Ta₄Ba₅O₁₅ [#12]
functional: HSE
density: 7.77 g/cm³
energy above competing phases: 37 meV/atom

NiTi₂Zr₃Sb₃ [#193]
functional: r²SCAN
density: 7.55 g/cm³
cohesive energy: 5.02 eV/atom
states at Fermi level: 0.696 per eV per atom

AlSCl₇ (trichlorosulfonium tetrachloroaluminate) [#7]
functional: r²SCAN+rVV10
density: 2.09 g/cm³
energy above competing phases: -35 meV/atom
cohesive energy: 2.81 eV/atom

NbTa₂C₃ [#194]
functional: r²SCAN
density: 12.19 g/cm³
energy above competing phases: 14 meV/atom
cohesive energy: 8.20 eV/atom
states at Fermi level: 0.34 per eV per atom